Relaxed structures from a DFT study of Hg on Zn's site at the threading screw (c-type) dislocation in ZnO (P63mc)

They can include metastable forms and reference structures, such as a clean host or a free molecule. Learned potentials proposed many of the starting structures, and made any amorphous part.

The defect in the dipole's cell (HgO336Zn335), relaxed in r2SCAN:
672
Lattice="17.7143 -19.567 2.6031 20.9673 19.567 -2.603 0 0 10.4225" pbc="T T T"
O 27.646 12.123 -1.486
O 18.047 12.106 -1.396
O 16.453 14.871 -1.386
O 21.231 12.127 -1.262
O 24.444 12.128 -1.292
O 19.615 14.959 -1.156
Zn 14.756 10.241 -1.064
O 22.835 14.949 -1.098
Zn 16.396 7.481 -0.854
Zn 27.696 10.241 -0.909
Zn 16.376 12.985 -0.854
Zn 26.09 7.434 -0.773
Zn 18.005 10.238 -0.789
O 21.214 17.76 -0.832
Zn 19.613 7.439 -0.666
Zn 21.228 10.246 -0.673
Zn 24.464 10.245 -0.712
Zn 26.086 13.041 -0.699
Zn 17.994 4.654 -0.578
Zn 22.855 7.443 -0.639
Zn 22.843 13.043 -0.591
Zn 19.604 13.054 -0.644
Zn 24.496 4.641 -0.532
Zn 21.238 4.655 -0.477
Zn 17.961 15.845 -0.547
Zn 21.215 15.834 -0.399
Zn 19.63 1.883 -0.233
Zn 22.878 1.877 -0.222
O 5.125 4.637 -0.107
O 32.281 1.885 0.009
Zn 24.45 -0.886 0.131
Zn 1.861 0.896 0.1
Zn 5.107 0.886 0.102
Zn 37.281 0.89 0.141
O 8.3 4.771 0.089
Zn 14.593 -0.88 0.189
Zn 8.311 0.843 0.196
Zn 33.934 0.883 0.25
O 9.764 2.125 0.178
O 34.022 4.653 0.227
Zn 27.649 -0.844 0.254
O 9.993 7.457 0.42
Zn 16.34 -3.651 0.521
Zn 6.728 3.656 0.505
O 11.453 -4.642 0.621
Zn 26.06 -3.659 0.556
O 11.645 4.646 0.606
O 11.603 10.26 0.567
O 30.979 -4.647 0.692
O 30.801 4.648 0.707
Zn 30.873 -1.543 0.824
Zn 11.537 1.544 0.758
O 13.216 7.466 0.788
Zn 27.609 -6.573 0.948
Zn 13.127 -3.583 0.862
Zn 32.475 3.585 0.937
Zn 9.826 3.922 0.931
Zn 8.281 6.577 0.859
O 29.239 7.449 0.92
O 14.813 10.276 0.917
Zn 29.159 -3.92 1.004
O 8.276 -4.614 1.094
O 13.442 1.999 1.084
O 14.835 4.698 1.14
O 16.428 7.471 1.125
O 27.627 10.246 1.069
O 16.4 13.109 1.121
Zn 11.561 -6.495 1.246
O 32.779 -1.997 1.152
O 9.956 -1.716 1.204
O 27.626 4.618 1.17
Zn 11.54 6.526 1.22
O 26.028 7.44 1.202
O 18.021 10.283 1.187
Zn 30.868 -6.52 1.326
O 29.298 1.719 1.275
O 19.614 7.44 1.312
O 22.826 7.444 1.341
O 21.22 10.27 1.305
O 24.426 10.271 1.266
O 19.614 13.104 1.334
O 26.033 13.09 1.281
Zn 9.945 -9.321 1.385
O 5.095 -4.618 1.408
O 17.996 4.612 1.402
Zn 30.916 6.494 1.354
Zn 13.142 9.338 1.387
O 22.821 13.087 1.386
O 17.988 15.923 1.431
Zn 9.97 -3.692 1.512
O 21.217 4.62 1.504
O 24.442 4.619 1.451
Zn 29.298 9.313 1.542
Zn 8.345 -6.512 1.618
O 6.707 -1.816 1.584
O 26.055 1.818 1.633
Zn 29.318 3.694 1.589
Zn 14.735 12.139 1.551
O 21.207 15.892 1.578
Zn 32.481 -3.826 1.737
O 3.489 -1.814 1.745
O 35.69 -1.77 1.72
O 16.355 1.773 1.666
O 19.595 1.81 1.748
Zn 13.147 3.832 1.659
Zn 27.694 6.511 1.713
Zn 14.756 6.589 1.657
Zn 16.368 9.35 1.706
O 22.836 1.814 1.76
Zn 26.06 9.309 1.807
Zn 17.969 12.144 1.836
Zn 27.66 12.081 1.754
Zn 16.307 14.963 1.806
Zn 17.974 6.521 1.905
Zn 19.595 9.324 1.893
Zn 22.831 9.324 1.931
Zn 24.446 12.122 1.939
Zn 6.753 -3.746 2.009
Zn 16.337 3.726 1.997
Zn 21.216 6.526 2.012
Zn 24.456 6.523 1.958
Zn 21.203 12.126 1.968
O 17.927 -0.986 2.085
O 21.206 -0.974 2.077
O 24.475 -0.974 2.118
O 1.861 0.973 2.083
O 5.13 0.975 2.09
O 37.267 0.989 2.125
Zn 26.096 3.747 2.065
Zn 19.562 14.932 2.078
Zn 22.82 14.911 2.132
Zn 3.499 -3.739 2.177
O 14.557 -1.04 2.222
O 8.361 1.002 2.196
Zn 19.587 3.737 2.18
Zn 22.839 3.738 2.196
O 27.695 -1.005 2.254
Zn 8.261 -0.934 2.28
Zn 11.06 -0.643 2.261
Zn 30.402 0.645 2.329
Zn 27.602 0.933 2.34
Zn 14.632 0.967 2.289
O 33.899 1.041 2.282
O 19.578 -14.929 2.444
O 19.578 -3.745 2.366
O 22.843 -3.736 2.386
Zn 5.117 -0.966 2.446
Zn 33.969 -0.964 2.353
Zn 21.179 17.692 2.39
O 16.305 -14.931 2.532
O 21.233 -6.504 2.545
O 16.314 -3.738 2.498
O 26.09 -3.746 2.547
Zn 1.875 -0.956 2.494
Zn 37.305 -0.95 2.496
Zn 17.964 0.953 2.456
Zn 21.213 0.956 2.489
Zn 24.459 0.965 2.476
O 6.763 3.734 2.495
O 17.955 -12.164 2.63
O 21.208 -12.153 2.6
O 17.935 -6.505 2.598
O 24.424 -12.083 2.723
O 16.326 -9.325 2.747
O 19.586 -9.321 2.654
O 22.845 -9.294 2.665
O 24.462 -6.526 2.66
O 11.547 1.118 2.701
O 14.712 -12.117 2.819
O 14.717 -6.565 2.819
O 13.075 -3.792 2.85
Zn 19.571 -1.82 2.798
Zn 22.831 -1.813 2.82
O 30.88 -1.119 2.764
Zn 3.492 1.813 2.809
O 8.361 6.557 2.834
O 26.081 -9.334 2.861
O 27.683 -6.557 2.924
Zn 16.291 -1.792 2.851
Zn 6.721 1.807 2.919
Zn 35.634 1.79 2.906
O 9.955 3.843 2.882
O 32.422 3.793 2.926
Zn 17.958 -15.891 3.014
Zn 21.202 -15.897 2.996
O 13.091 -9.316 3.017
O 29.283 -3.844 2.955
Zn 26.053 -1.816 2.964
O 10.013 9.314 3.018
O 11.465 -12.114 3.127
Zn 17.968 -4.603 3.122
Zn 21.208 -4.604 3.065
Zn 5.109 4.595 3.118
Zn 14.72 -15.912 3.183
Zn 19.591 -13.099 3.195
Zn 22.816 -13.098 3.238
Zn 17.966 -10.292 3.247
Zn 21.226 -10.278 3.206
Zn 19.593 -7.406 3.154
O 11.484 -6.504 3.226
Zn 24.431 -4.618 3.151
Zn 9.82 1.915 3.223
O 11.607 6.493 3.202
Zn 16.353 -13.103 3.294
Zn 22.814 -7.422 3.264
O 30.929 -6.491 3.309
Zn 14.774 -4.666 3.317
Zn 29.153 -1.913 3.286
O 30.84 6.506 3.335
Zn 24.409 -10.235 3.392
O 9.876 -9.309 3.362
Zn 16.386 -7.456 3.357
Zn 26.014 -7.458 3.445
Zn 13.193 -1.93 3.412
Zn 8.257 4.675 3.394
Zn 34.122 4.662 3.394
O 13.216 9.291 3.366
Zn 13.139 -13.077 3.536
Zn 14.758 -10.261 3.491
Zn 27.583 -4.669 3.466
O 9.761 -3.838 3.481
Zn 32.539 1.929 3.48
O 29.235 9.315 3.522
O 14.819 12.111 3.527
Zn 27.648 -10.24 3.643
Zn 13.16 -7.45 3.645
O 8.244 -6.547 3.598
O 13.144 3.588 3.627
O 29.117 3.839 3.559
O 14.793 6.46 3.631
Zn 9.931 7.446 3.638
O 32.472 -3.582 3.705
O 27.603 6.553 3.693
O 16.415 9.287 3.682
O 27.626 12.11 3.732
Zn 11.545 -10.265 3.796
Zn 29.25 -7.429 3.755
Zn 11.542 -4.619 3.818
O 26.017 9.325 3.785
Zn 11.554 10.262 3.803
O 18.022 12.117 3.812
O 16.431 14.948 3.778
Zn 30.805 -4.631 3.945
Zn 11.477 4.641 3.861
Zn 30.895 4.617 3.907
O 18.004 6.467 3.883
O 24.423 6.481 3.938
O 19.621 9.293 3.87
O 22.826 9.306 3.91
O 21.224 12.127 3.948
O 24.435 12.144 3.917
Zn 9.946 -7.455 4.014
O 6.673 -3.65 3.998
O 11.341 -1.379 3.973
O 30.692 1.371 4.045
O 16.376 3.651 3.974
O 21.217 6.484 3.989
Zn 13.127 7.441 4.036
O 26.029 3.655 4.055
Zn 29.302 7.447 4.135
Zn 14.755 10.247 4.15
O 19.612 14.948 4.061
O 22.836 14.955 4.113
O 3.458 -3.677 4.156
O 19.596 3.681 4.158
O 22.814 3.679 4.175
O 8.174 -0.797 4.261
O 27.527 0.796 4.321
O 14.614 0.853 4.287
Zn 12.774 1.731 4.346
Zn 14.691 4.613 4.332
Zn 27.68 10.231 4.312
Zn 16.361 13.055 4.321
Zn 8.268 -4.764 4.376
Zn 9.553 -2.145 4.354
Zn 32.105 -1.722 4.418
O 5.052 -0.883 4.425
O 33.946 -0.839 4.353
O 17.94 0.9 4.432
Zn 28.904 2.142 4.421
Zn 16.352 7.435 4.353
Zn 26.042 7.48 4.445
Zn 17.979 10.242 4.411
O 21.22 17.757 4.372
O 1.839 -0.896 4.473
O 37.271 -0.889 4.472
O 21.192 0.903 4.467
O 24.408 0.889 4.455
Zn 27.621 4.761 4.453
Zn 19.586 7.441 4.54
Zn 21.211 10.246 4.537
Zn 24.442 10.265 4.501
Zn 26.078 13.055 4.513
Zn 5.096 -4.655 4.635
Zn 17.942 4.642 4.635
Zn 22.828 7.451 4.574
Zn 19.592 13.042 4.565
Zn 22.832 13.05 4.621
Zn 21.201 4.659 4.734
Zn 24.443 4.656 4.678
Zn 17.959 15.824 4.675
O 19.602 -1.853 4.778
O 16.343 -1.846 4.839
O 22.877 -1.849 4.801
O 3.519 1.866 4.791
Zn 16.246 1.862 4.796
Zn 21.214 15.833 4.806
Zn 6.67 -1.875 4.907
O 26.168 -1.859 4.949
Zn 35.58 -1.852 4.85
O 6.819 1.852 4.904
O 35.687 1.871 4.896
O 17.954 -15.822 4.996
O 21.213 -15.831 4.978
O 21.25 -4.585 5.041
Zn 3.46 -1.883 4.982
Zn 19.559 1.881 4.97
Zn 22.807 1.885 4.997
Zn 26.02 1.878 4.957
O 19.598 -7.182 5.107
O 17.945 -4.584 5.098
O 24.504 -4.638 5.136
O 5.154 4.626 5.101
O 14.687 -15.833 5.161
O 19.596 -13.052 5.175
O 22.869 -13.076 5.215
O 17.788 -10.375 5.206
O 21.42 -10.353 5.164
O 22.853 -7.424 5.247
O 29.495 -1.883 5.218
O 10.148 1.877 5.154
O 16.31 -13.083 5.27
O 16.38 -7.478 5.338
O 14.785 -4.76 5.298
Zn 17.982 -0.878 5.306
Zn 21.232 -0.889 5.305
Zn 24.501 -0.878 5.349
Zn 1.887 0.895 5.312
Zn 5.148 0.887 5.318
Zn 37.324 0.889 5.347
Zn 17.95 -17.746 5.426
O 24.507 -10.233 5.366
O 26.101 -7.445 5.422
O 27.754 -4.651 5.436
O 13.323 -2.114 5.388
Zn 14.771 -0.825 5.405
Zn 8.495 0.88 5.401
O 8.41 4.645 5.365
O 34.132 4.776 5.375
O 13.095 -13.005 5.511
O 14.68 -10.238 5.467
Zn 27.84 -0.884 5.459
Zn 34.12 0.843 5.469
O 32.668 2.13 5.456
O 13.092 -7.447 5.629
Zn 19.605 -3.658 5.593
Zn 22.869 -3.646 5.621
O 10.007 7.443 5.618
Zn 19.589 -14.962 5.673
O 29.344 -7.455 5.735
Zn 16.342 -3.624 5.715
Zn 6.749 3.651 5.738
Zn 16.346 -14.982 5.774
Zn 21.233 -12.178 5.837
O 11.471 -10.255 5.777
Zn 17.959 -6.41 5.838
Zn 21.253 -6.409 5.791
O 11.441 -4.635 5.816
Zn 26.088 -3.655 5.789
O 11.635 4.641 5.833
O 11.605 10.248 5.782
Zn 17.962 -12.201 5.87
Hg 19.605 -9.26 5.882
Zn 22.874 -9.283 5.914
Zn 24.457 -6.464 5.892
O 30.973 -4.649 5.918
O 30.79 4.652 5.905
Zn 14.769 -12.12 6.033
Zn 24.409 -12.103 5.964
Zn 16.342 -9.332 5.995
O 9.872 -7.454 5.997
Zn 11.549 -1.534 5.967
Zn 30.898 1.544 6.037
O 13.204 7.441 6.012
Zn 26.072 -9.298 6.098
Zn 14.801 -6.566 6.065
Zn 27.672 -6.487 6.144
Zn 13.258 -3.911 6.139
Zn 29.3 -3.582 6.148
Zn 9.961 3.582 6.074
Zn 8.337 6.489 6.053
O 29.229 7.478 6.118
O 14.813 10.249 6.127
Zn 32.61 3.922 6.217
Zn 13.132 -9.318 6.25
O 9.644 -1.988 6.297
O 14.813 4.612 6.305
O 16.412 7.436 6.33
O 27.64 10.289 6.29
O 16.451 13.014 6.3
Zn 11.552 -12.13 6.37
Zn 11.546 -6.514 6.429
O 8.254 -4.688 6.351
O 13.135 1.716 6.418
O 28.991 1.998 6.365
O 27.605 4.702 6.428
O 26.017 7.477 6.423
O 18.032 10.236 6.388
O 32.474 -1.717 6.488
Zn 11.526 6.495 6.457
Zn 30.901 6.525 6.54
O 19.62 7.427 6.52
O 21.228 10.264 6.517
O 24.429 10.286 6.479
O 19.631 13.086 6.546
O 26.051 13.107 6.492
Zn 9.939 -9.326 6.594
Zn 30.859 -6.494 6.565
O 5.092 -4.604 6.614
O 17.997 4.614 6.619
O 22.83 7.442 6.553
Zn 13.144 9.316 6.596
O 22.836 13.09 6.598
Zn 13.12 3.693 6.724
O 21.225 4.615 6.714
O 24.445 4.614 6.658
Zn 14.753 12.116 6.742
O 18.028 15.916 6.664
Zn 32.455 -3.693 6.801
O 35.719 -1.814 6.847
O 16.383 1.814 6.794
Zn 14.744 6.51 6.83
Zn 29.305 9.339 6.756
O 21.241 15.892 6.785
Zn 8.332 -6.579 6.867
Zn 9.94 -3.821 6.87
O 6.733 -1.766 6.88
O 26.082 1.773 6.93
Zn 29.289 3.827 6.949
Zn 16.367 9.317 6.907
O 3.494 -1.804 6.964
O 19.603 1.812 6.953
O 22.845 1.807 6.979
Zn 27.683 6.588 6.962
Zn 26.07 9.35 7.026
Zn 18.012 12.081 7.049
Zn 17.974 6.522 7.114
Zn 19.611 9.305 7.105
Zn 22.843 9.323 7.143
Zn 16.437 14.805 7.061
Zn 6.751 -3.72 7.21
Zn 16.337 3.745 7.219
Zn 21.223 6.519 7.223
Zn 24.461 6.52 7.17
Zn 21.227 12.118 7.182
Zn 24.468 12.137 7.151
O 17.963 -0.979 7.296
O 21.233 -0.977 7.289
O 24.509 -0.99 7.332
O 1.883 0.978 7.295
O 5.16 0.992 7.302
O 37.3 0.982 7.335
Zn 26.098 3.725 7.267
Zn 19.612 14.912 7.286
Zn 22.854 14.914 7.344
O 17.97 -17.695 7.408
Zn 3.499 -3.732 7.394
O 14.735 -1.005 7.407
O 8.527 1.048 7.436
Zn 19.593 3.737 7.386
Zn 22.847 3.733 7.413
Zn 8.454 -0.958 7.504
O 27.869 -1.047 7.492
Zn 31.371 -0.642 7.543
Zn 12.029 0.646 7.475
Zn 14.832 0.932 7.494
O 34.076 1.007 7.468
O 19.599 -3.744 7.577
O 22.859 -3.75 7.601
Zn 34.17 -0.931 7.553
Zn 27.8 0.96 7.563
Zn 21.251 17.687 7.609
O 19.599 -14.927 7.654
O 16.336 -3.744 7.706
Zn 1.874 -0.952 7.705
Zn 37.313 -0.959 7.692
Zn 5.124 -0.948 7.671
Zn 24.468 0.949 7.705
Zn 17.975 0.962 7.653
Zn 21.218 0.954 7.701
O 6.769 3.747 7.716
O 16.337 -14.929 7.755
O 17.968 -12.143 7.85
O 21.231 -12.139 7.819
O 17.981 -6.524 7.819
O 21.215 -6.529 7.769
O 26.107 -3.752 7.767
O 24.469 -12.133 7.942
O 22.844 -9.331 7.891
O 24.466 -6.531 7.87
O 11.545 -1.116 7.912
O 14.75 -12.075 8.015
O 16.36 -9.331 7.972
O 14.744 -6.558 8.041
Zn 19.601 -1.819 8.014
Zn 22.859 -1.824 8.03
O 30.891 1.121 7.979
Zn 3.517 1.825 8.017
O 8.364 6.567 8.029
O 19.597 -9.337 8.126
O 26.09 -9.341 8.073
O 27.7 -6.57 8.118
O 13.139 -3.843 8.091
O 29.347 -3.797 8.136
Zn 16.375 -1.812 8.129
Zn 26.134 -1.804 8.114
Zn 6.795 1.801 8.068
O 10.012 3.795 8.062
Zn 17.983 -15.894 8.231
Zn 21.221 -15.898 8.21
O 13.094 -9.303 8.23
Zn 35.719 1.817 8.18
O 32.487 3.848 8.168
O 9.99 9.311 8.231
Zn 17.994 -4.61 8.318
Zn 21.223 -4.614 8.272
Zn 5.116 4.61 8.337
Zn 14.738 -15.912 8.377
Zn 19.605 -13.095 8.394
Zn 22.835 -13.11 8.445
O 11.478 -12.098 8.354
O 11.487 -6.486 8.412
Zn 24.452 -4.621 8.375
Zn 13.272 -1.913 8.432
O 11.601 6.505 8.438
Zn 16.364 -13.1 8.493
Zn 21.254 -10.3 8.533
Zn 19.607 -7.407 8.493
Zn 22.823 -7.44 8.459
O 30.928 -6.509 8.545
Zn 32.618 1.917 8.501
Zn 8.314 4.669 8.532
O 30.842 6.497 8.521
Zn 17.956 -10.312 8.57
Zn 24.437 -10.271 8.588
O 9.878 -9.28 8.575
Zn 16.413 -7.457 8.567
Zn 26.028 -7.457 8.645
Zn 14.836 -4.674 8.605
Zn 27.648 -4.668 8.603
Zn 9.894 1.934 8.626
O 13.211 9.304 8.576
Zn 14.766 -10.234 8.701
Zn 29.232 -1.932 8.69
O 13.325 3.84 8.693
Zn 34.187 4.675 8.68
O 29.246 9.3 8.733
O 14.829 12.102 8.725
Zn 13.191 -12.993 8.766
Zn 13.165 -7.434 8.849
O 8.298 -6.452 8.842
O 32.654 -3.842 8.77
O 9.946 -3.58 8.839
O 14.843 6.547 8.81
Zn 27.652 -10.26 8.853
O 29.298 3.586 8.916
O 27.658 6.464 8.936
Zn 9.923 7.444 8.859
O 16.432 9.318 8.886
Zn 11.544 -10.241 9.012
Zn 29.249 -7.442 8.975
Zn 11.544 4.621 9.032
O 26.042 9.296 9.002
Zn 11.539 10.25 9.01
Zn 11.614 -4.633 9.071
Zn 30.876 -4.619 9.117
O 18.025 6.477 9.096
O 24.446 6.469 9.148
O 19.638 9.289 9.084
O 22.839 9.3 9.122
Zn 9.966 -7.43 9.247
O 6.714 -3.643 9.187
O 11.743 1.379 9.187
O 26.07 3.649 9.244
O 16.415 3.651 9.209
Zn 30.965 4.637 9.157
O 21.238 6.479 9.201
Zn 13.141 7.45 9.228
O 31.079 -1.375 9.254
O 3.493 -3.675 9.372
O 19.632 3.677 9.365
O 22.852 3.677 9.39
Zn 29.322 7.436 9.367
Zn 8.399 -4.605 9.544
O 8.473 -0.84 9.502
O 34.245 -0.796 9.533
O 14.912 0.798 9.473
Zn 6.737 -7.425 9.563
Zn 32.868 -2.144 9.632
Zn 10.315 -1.723 9.558
O 5.149 -0.892 9.648
O 27.824 0.839 9.561
O 18.036 0.884 9.632
Zn 29.663 1.726 9.628
Zn 13.533 2.146 9.565
Zn 27.75 4.61 9.62
Zn 14.819 4.763 9.588
O 1.899 -0.895 9.684
O 37.366 -0.88 9.671
O 21.251 0.897 9.679
O 24.502 0.892 9.68
Zn 5.147 -4.636 9.848
Zn 6.844 -1.854 10.01
O 19.571 -1.866 9.995
O 22.838 -1.868 10.011
O 3.489 1.868 9.999
O 16.27 -1.851 10.112
O 26.083 -1.875 10.102
O 6.738 1.869 10.057
Zn 16.419 1.875 10.116
Zn 26.192 1.857 10.059
O 17.967 -15.819 10.212
O 21.222 -15.819 10.189
O 21.209 -4.633 10.249
Zn 3.532 -1.876 10.185
Zn 35.755 -1.873 10.17
O 35.607 1.858 10.164
O 17.934 -4.625 10.299
O 14.712 -15.819 10.366
O 22.84 -13.052 10.423
O 19.591 -13.043 10.371
O 22.836 -7.431 10.436
O 24.466 -4.649 10.355
O 12.942 -1.879 10.363
O 16.336 -13.038 10.474
O 17.949 -10.254 10.548
O 21.229 -10.252 10.511
O 16.33 -7.434 10.541
O 19.579 -7.412 10.473
Zn 17.942 -0.887 10.524
Zn 21.204 -0.895 10.517
Zn 17.975 -17.744 10.643
O 24.45 -10.246 10.562
O 26.05 -7.492 10.623
O 27.638 -4.775 10.583
O 14.678 -4.646 10.574
O 13.122 -13.004 10.742
O 14.713 -10.225 10.677
O 29.102 -2.128 10.665
O 13.081 -7.443 10.829
Zn 19.583 -3.671 10.809
Zn 22.827 -3.67 10.829
Zn 19.599 -14.947 10.886
Zn 16.37 -14.946 10.972
Zn 21.209 -12.148 11.049
O 11.484 -10.25 10.988
O 29.323 -7.46 10.958
Zn 21.221 -6.46 10.997
Zn 17.986 -12.151 11.079
Zn 19.594 -9.298 11.068
Zn 22.83 -9.28 11.115
Zn 17.959 -6.451 11.05
Zn 24.431 -6.478 11.1
Zn 24.407 -12.118 11.168
Zn 16.363 -9.288 11.201
O 9.884 -7.445 11.223
Zn 14.79 -12.1 11.266
Zn 26.026 -9.337 11.305
Zn 14.751 -6.489 11.267
Zn 13.15 -9.307 11.461
Zn 11.553 -12.128 11.57
O 17.937 -17.697 12.624
